Calculated properties

formula	symmetry	system	functional	remark	E_surf [J m-2]
Cd2 O7 V2 (021) surface	C2/m	-	r2SCAN	-	0.65
Cu3Au-type PaIr3 (221) surface	-	-	r2SCAN	-	2.55
Ta2V3Mn	R-3m	(01-15) surface, no spin	PBEsol	-	3.44
Ba1 Co1 Nd2 O5 (015) surface	Immm	-	r2SCAN	may be polar	1.16
Ge1 N1 Na1 (0001) surface	P63mc	-	r2SCAN	may be polar	0.93
Er1 Pd3 Zn2 (10-14) surface	P63/mmc	-	r2SCAN	-	1.33
Nb2 Si1 (110) surface	I4/mcm	-	r2SCAN	-	2.78
Ga3 Nb5 (210) surface	I4/mcm	-	r2SCAN	-	2.41
Nb1 O5 W1 (100) surface	P-1	-	r2SCAN	-	0.79
CdGa4P4S	R3m	(11-23) surface	r2SCAN+rVV10	may be polar	1.12
Ba7 O32 Rb1 W8 (112) surface	P1	-	r2SCAN	-	0.52
orthorhombic ZnSb	Pbca	(100) surface	r2SCAN	-	0.42
Hf3Se2	P63/mmc	(10-10) surface	r2SCAN+D4	-	1.69
Nb5 Ta4 Ti2 (01-1) surface	P-1	-	r2SCAN	-	2.53
Ag2 In3 Sr3 (021) surface	Cmcm	-	r2SCAN	-	0.64
Nb1 W1 (001) surface	Cmmm	-	r2SCAN	-	2.91
B1 HoTe (100) surface	-	-	r2SCAN+rVV10	-	0.47
Cu1 Ge2 Sr3 (001) surface	Pnma	-	r2SCAN+rVV10	-	0.80
Ag1 As3 Sn2 (001) surface	Cc	-	r2SCAN	-	0.59
Al3 Au1 Hf2 (11-23) surface	R-3m	-	r2SCAN	-	1.89
BaPdSn3	I4mm	(112) surface	r2SCAN	-	0.63
Hg3Cd8MnTe12	P1	(111) surface	r2SCAN+rVV10	-	0.43
Ge2 Ni1 Zr2 (112) surface	C2/m	no spin	LDA	-	2.09
YReB4	Pbam	(110) surface	r2SCAN+rVV10	-	2.93